Calculations on tetragonal LiZn$_{2}$SbSe$_{4}$ in I$\bar{4}$2m, no. 121 with DFT-PBEsol yield a calculated band gap of 0.79 eV.

Calculations on orthorhombic LaYMnRh$_{2}$ in Pmmm, no. 47 with optPBE-vdW yield a calculated band gap of 0.00 eV.

With DFT-r2SCAN, we obtain for rhombohedral Ag$_{2}$Cr$_{3}$NbS$_{8}$ in R$\bar{3}$m, no. 166 (spins parallel) a calculated band gap of 0.00 eV.

With r²SCAN+D3(BJ), we obtain for C6H4Br2O2S in Pc (-1% biaxial strain in the (001) plane) a calculated band gap of 3.19 eV.

Calculations on NiAgBr6 in C2/m with optB88-vdW yield a calculated band gap of 0.00 eV.

Calculations on trigonal ordered Cs$_{0.5}$K$_{0.5}$ZnBi in P$\bar{3}$m1, no. 164 with DFT (LDA) yield a calculated band gap of 0.00 eV.

Calculations on AlB5N6 in P3m1 with DFT-PBEsol yield a calculated band gap of 3.04 eV.

When TiRh (phase not stated) is measured, the band gap is 0 eV (a metal, no gap). Calculations on tetragonal TiRh with GW (G0W0@PBEsol) yield a calculated band gap of 0.00 eV.